## Rb2KUTe4 [P2/m]
r2SCAN+rVV10 results
occupation n_4p per Rb atom: 6.0
band center ε_4p − E_VBM of occupied Rb states: -11.18 eV
occupation n_3p per K atom: 6.0
band center ε_3p − E_VBM of occupied K states: -13.27 eV
occupation n_6d per U atom: 2.6
occupation n_5f per U atom: 2.9

## Y3Ni6Ga2 [Im-3m, #229]
r2SCAN results
occupation n_4d per Y atom: 2.2
mean energy of the filled yttrium 4d states measured from the Fermi level: -2.41 eV
occupation n_3d per Ni atom: 8.9
mean energy of the filled nickel 3d states measured from the Fermi level: -1.97 eV
occupation n_4s per Ga atom: 1.2
mean energy of the filled gallium 4s states measured from the Fermi level: -7.32 eV

## LaCuGaAl [R3m]
r2SCAN results
occupation n_4s per Ga atom: 1.1
mean energy of the filled gallium 4s states measured from the Fermi level: -6.33 eV
occupation n_4p per Ga atom: 2.4
mean energy of the filled gallium 4p states measured from the Fermi level: -2.52 eV
occupation n_3p per Al atom: 2.2
mean energy of the filled aluminum 3p states measured from the Fermi level: -2.57 eV

## KAuPaTe4 [P21/m]
r2SCAN+rVV10 results
occupation n_3p per K atom: 6.0
mean energy of the filled potassium 3p states measured from the Fermi level: -14.79 eV
occupation n_5d per Au atom: 9.7
mean energy of the filled gold 5d states measured from the Fermi level: -4.80 eV
occupation n_6d per Pa atom: 2.9
occupation n_5f per Pa atom: 1.8

## LaFeB [P4/nmm]
r2SCAN+rVV10 results
occupation n_2p per B atom: 2.5
mean energy of the filled boron 2p states measured from the Fermi level: -2.82 eV

## MgCu2Si [Cmcm, #63]
r2SCAN results
occupation n_3d per Cu atom: 9.7
mean energy of the filled copper 3d states measured from the Fermi level: -3.72 eV
occupation n_3p per Si atom: 3.8
mean energy of the filled silicon 3p states measured from the Fermi level: -3.90 eV

## V3Co2Rh3 [Pmmm, #47]
r2SCAN results
occupation n_3d per V atom: 3.9
mean energy of the filled vanadium 3d states measured from the Fermi level: -2.20 eV
occupation n_3d per Co atom: 7.8
mean energy of the filled cobalt 3d states measured from the Fermi level: -2.16 eV
occupation n_4d per Rh atom: 8.3
mean energy of the filled rhodium 4d states measured from the Fermi level: -3.40 eV

## MoCr4Ru [F-43m, #216]
r2SCAN results
occupation n_4d per Mo atom: 5.2
mean energy of the filled molybdenum 4d states measured from the Fermi level: -2.42 eV
occupation n_3d per Cr atom: 5.1
mean energy of the filled chromium 3d states measured from the Fermi level: -2.22 eV
occupation n_4d per Ru atom: 7.2
mean energy of the filled ruthenium 4d states measured from the Fermi level: -2.73 eV

## RbLaTiS4 [P21/m]
r2SCAN+rVV10 results
occupation n_4p per Rb atom: 6.0
band center ε_4p − E_VBM of occupied Rb states: -9.72 eV
occupation n_5d per La atom: 1.7
occupation n_4f per La atom: 0.2
band center ε_4f − E_VBM of occupied La states: -1.19 eV
occupation n_3d per Ti atom: 2.7

## In7Bi [I4/mmm, #139]
r2SCAN results
occupation n_6p per Bi atom: 3.0
mean energy of the filled bismuth 6p states measured from the Fermi level: -2.91 eV

## Cr3N2 [C2/m, #12]
r2SCAN results
occupation n_3d per Cr atom: 4.7
mean energy of the filled chromium 3d states measured from the Fermi level: -2.75 eV
occupation n_2p per N atom: 4.2
mean energy of the filled nitrogen 2p states measured from the Fermi level: -5.78 eV

## InBr [Cmcm]
r2SCAN+rVV10 results
occupation n_5s per In atom: 1.7
band center ε_5s − E_VBM of occupied In states: -3.49 eV
occupation n_5p per In atom: 1.0
occupation n_4p per Br atom: 5.3
band center ε_4p − E_VBM of occupied Br states: -3.45 eV